Computed values

crystal; case; functional; remark; result
amorphous InGaZnO4 with 6.9 OH/nm²; "band of the twist of CH2 bonded to C and N (mixed with the rock of CH3 bonded to C; the lower in wavenumber of 2 such; one mode per cell) at the reacting site before the step O-H* + O-SiH2(NEt2)* → (O)2SiH2* + HNEt2 (earlier: SiH2(NEt2)2 binds at O-H and loses NEt2 as HNEt2), lateral cell size 1.2 nm²"; DFT-PBEsol; "not checked against measurements; one small patch, and a learned potential made the glass; rough, from few k-points"; IIR per cell (in-plane, x + y) 7.1 km/mol
gaseous Al(OEt)2; name: diethoxoaluminium; binary-encounter-Bethe (BEB) theory on G0W0 levels//ωB97X-D3(BJ); not checked against measurements; "total electron ionization cross section at 70 eV 18.3 Å²; total electron ionization cross section at 100 eV 17.9 Å²; total electron ionization cross section at 200 eV 14.3 Å²; total electron ionization cross section at 500 eV 8.45 Å²; total electron ionization cross section at 1000 eV 5.13 Å²"